compound  functional  remark  ε(0)
a-La-Hf-Y-O-N (cation ratio La:Hf:Y = 74:15:11, N/(N+O) = 0.09)  r2SCAN  a learned potential made the glass  26.6